Simulation summary

NiRhIr6 in P4/mmm by DFT (r2SCAN) → modulus of elasticity in shear 193 GPa, elastic modulus (E) 486 GPa, Poisson's ratio σ 0.26, mass density 19.8 g/cc, B 337 GPa, universal elastic anisotropy index 0.22
AgNO2 in C2, monoclinic by r²SCAN+rVV10 → modulus of elasticity in shear 9.6 GPa, elastic modulus (E) 26.9 GPa, Poisson's ratio σ 0.40, mass density 5.02 g/cc, B 37.5 GPa, universal elastic anisotropy index 28 [observed: AgNO2 (orthorhombic, Imm2): density 4.453 g/cm³ (299 K)]
La2RuB10 in Pbam by DFT (r2SCAN) → modulus of elasticity in shear 146 GPa, elastic modulus (E) 347 GPa, Poisson's ratio σ 0.19, mass density 5.70 g/cc, B 186 GPa, universal elastic anisotropy index 0.35
Cr4MgCu2S8 in R-3m, rhombohedral by DFT (r2SCAN) → modulus of elasticity in shear 54.7 GPa, elastic modulus (E) 138 GPa, Poisson's ratio σ 0.26, mass density 4.06 g/cc, B 96.5 GPa, universal elastic anisotropy index 0.13
CuNiLaCa in Amm2, orthorhombic by DFT (r2SCAN) → modulus of elasticity in shear 17.5 GPa, elastic modulus (E) 46.8 GPa, Poisson's ratio σ 0.33, mass density 5.38 g/cc, B 45.8 GPa, universal elastic anisotropy index 0.26
Mn3O10Se3 in C2/m, monoclinic by r²SCAN+U → modulus of elasticity in shear 24.2 GPa, elastic modulus (E) 61.5 GPa, Poisson's ratio σ 0.27, mass density 4.18 g/cc, B 40.3 GPa, universal elastic anisotropy index 0.75
TiNa2OS2 in P2_1/c, monoclinic by DFT (r2SCAN) → modulus of elasticity in shear 17.5 GPa, elastic modulus (E) 44.2 GPa, Poisson's ratio σ 0.27, mass density 2.35 g/cc, B 30.6 GPa, universal elastic anisotropy index 0.39
chalcopyrite AlCuSe2 by DFT (r2SCAN) → modulus of elasticity in shear 31.5 GPa, elastic modulus (E) 82.5 GPa, Poisson's ratio σ 0.31, mass density 4.77 g/cc, B 72.0 GPa, universal elastic anisotropy index 0.77 [observed: density 4.7 g/cm³ (chalcopyrite), bulk modulus 84 GPa (chalcopyrite)]
AlCuNiY in R3m, rhombohedral by DFT (r2SCAN) → modulus of elasticity in shear 43.6 GPa, elastic modulus (E) 113 GPa, Poisson's ratio σ 0.29, mass density 5.75 g/cc, B 85.6 GPa, universal elastic anisotropy index 0.65
InScZnS3 in Cmcm, orthorhombic by DFT (r2SCAN) → modulus of elasticity in shear 15.5 GPa, elastic modulus (E) 40.7 GPa, Poisson's ratio σ 0.31, mass density 3.99 g/cc, B 33.8 GPa, universal elastic anisotropy index 8.9
ZnPt9Fe2 in P4/mmm, tetragonal by DFT (r2SCAN) → modulus of elasticity in shear 92.5 GPa, elastic modulus (E) 246 GPa, Poisson's ratio σ 0.33, mass density 18.2 g/cc, B 245 GPa, universal elastic anisotropy index 0.35
Nb3CSb in Cmcm, orthorhombic by DFT (r2SCAN) → modulus of elasticity in shear 73.2 GPa, elastic modulus (E) 192 GPa, Poisson's ratio σ 0.31, mass density 8.36 g/cc, B 163 GPa, universal elastic anisotropy index 0.89
Pr4Na2O2Cl9 in P2_1/m, monoclinic by DFT (r2SCAN) → modulus of elasticity in shear 16.2 GPa, elastic modulus (E) 42.1 GPa, Poisson's ratio σ 0.30, mass density 3.76 g/cc, B 34.5 GPa, universal elastic anisotropy index 0.28
PdH2S4O14 in P2_1/c, monoclinic by r²SCAN+rVV10 → modulus of elasticity in shear 14.0 GPa, elastic modulus (E) 35.4 GPa, Poisson's ratio σ 0.27, mass density 3.03 g/cc, B 23.3 GPa, universal elastic anisotropy index 1.6
Ba5Al in P4/mmm by DFT (r2SCAN) → modulus of elasticity in shear 7.4 GPa, elastic modulus (E) 18.1 GPa, Poisson's ratio σ 0.23, mass density 3.50 g/cc, B 11.2 GPa, universal elastic anisotropy index 0.07
TiPd9Cu2 in P4/mmm by DFT (r2SCAN) → modulus of elasticity in shear 57.8 GPa, elastic modulus (E) 157 GPa, Poisson's ratio σ 0.36, mass density 10.9 g/cc, B 181 GPa, universal elastic anisotropy index 1.3